compound  space group  system  theory  remark  result  measured
Ti2Cu12AlNi  Fmm2  -  EAM (force field)  -  isotropic shear modulus μ (Hill approximation) 25.02 GPa; polycrystalline Young's modulus (Hill) 67.56 GPa; maximum zone-centre vibrational frequency of the computational cell 290.7 cm^-1; energy of mixing ΔE_mix (reference states: TiCu6Al and TiCu6Ni, both in space group Pmm2) -1.121 meV atom⁻¹; Poisson's ratio (Voigt–Reuss–Hill average) 0.350; speed of sound (longitudinal, polycrystalline) 3.791 km/s  -
Mo2S3Se  P21/m  sheet, 1 layer  r²SCAN+D3(BJ)  -  conduction-band effective mass 0.46 m_0  -
Co3NiSi8  Pm-3m  tin on the silicon site (Sn_{Si}), 1 in 16  PBE  -  DOS within ~0.4 eV of E_F 0.255 states/eV per atom  -
NaBiTiSnO6  R3  -  PBEsol  -  conduction-band effective mass 0.74 m_0  -
RhNiAl2  P4/mmm  (110)-oriented surface, 8.3 Å film  optB88-vdW  -  electron work function 4.70 eV  -
HfSnSe4  P2/m  arsenic on the selenium site (As_{Se}) (next to 2 Hf and 1 Sn), 1 in 16  PBE+D3(BJ)  -  substitution energy E_sub 1.55 eV  -
PbF2  Fm-3m  (111) surface, 17.0 Å film  PBEsol  -  average nearest-neighbor distance ⟨d_NN⟩ 2.490 Å; film thickness t from the outermost nuclear positions 14.94 Å; shortest interatomic distance d_min 2.446 Å  -
VCo2Si  Fm-3m  (110)-oriented surface, 8.0 Å film  PBE  doubtful  degree of spin polarisation around E_F 43.79 %  -
GaAl3N2As2  R3m  neutral aluminum-on-gallium antisite defect (Al_{Ga}), 32-atom cell  PBEsol  -  average outward breathing displacement of the defect's nearest neighbours -0.019 Å; displacement d_max of the most displaced host atom 0.032 Å  -
WMnAs  P4/nmm  -  MACE-MPA-0 (machine-learned potential)  without LO-TO splitting  top zone-centre optical mode 294 cm^-1  -
geikielite (MgTiO3)  -  -  LDA  -  theoretical largest spacing between adjacent energy levels near the Fermi level 3.444 eV; theoretical energy of the lowest unoccupied state relative to the highest occupied state 3.444 eV  band gap = 3.7 eV (geikielite)
ZnSe  -  (10-10) film, about 14 Å thick  PBE  -  ionization potential 5.71 eV  -